HSE12 predicts that sodium replacing tantalum (Na_Ta) (site 1 of 2) in 4Hc-tantalum diselenide (1 in 12) (remark: doubtful: a label or description may not fit the structure that was computed) has an electronic DOS in a window of about ±0.4 eV centered on the Fermi energy of 0.447 states/eV per atom.

PBEsol+DMFT gives silver replacing platinum (Ag_Pt) in MnPtGe (P-6m2) (1 in 12) a maximum long-time d-shell magnetic moment in the paramagnetic phase of 3.755 μ_B and an instantaneous d-shell moment (maximum over sites) of 3.873 μ_B.

optB88-vdW predicts that neutral tellurium on the germanium site (Te_Ge) in LaAgGeTe3 (P21/m) (24-atom cell, from the pure elements) (remark: doubtful: it includes the strain energy of another functional's geometry) has a ΔE_f of 1.34 eV.

HSE06 gives a neutral tellurium vacancy (V_Te) in palladium monotelluride (R-3m) (28-atom cell) an electronic DOS in a window of about ±0.4 eV centered on the Fermi energy of 0.416 states/eV per atom.

HSE06 predicts that the (010) surface of MgCd3HgTe5 (Cm) (9.2 Å film) has an electron affinity χ of 3.67 eV.

MACE-MPA-0 (machine-learned potential) predicts that Ti2Ni3 (Cmcm) has an average volume per atom of 12.9 Å³/atom.

LDA predicts that neutral vanadium on the zirconium site in HfZrV4 (F-43m) (24-atom cell, from the pure elements) (remark: doubtful: it includes the strain energy of another functional's geometry) has a ΔE_f of 0.79 eV.

r²SCAN gives Al4GaN3As2 (P1) (remark: doubtful) a hole effective mass (harmonic mean over directions) of 1.478 m₀.